Computed values

crystal; space group; method; remark; energy of mixing from GeC and SiC in the Fm-3m structure [meV/atom]
ordered Si0.25Ge0.75C; Pm-3m, #221; GFN1-xTB (tight binding); doubtful: the cell and its end members may not have kept one structure; -32.86
ordered Si0.5Ge0.5C; P4/mmm, #123; WC; doubtful: it includes the strain energy of another functional's geometry; 74.28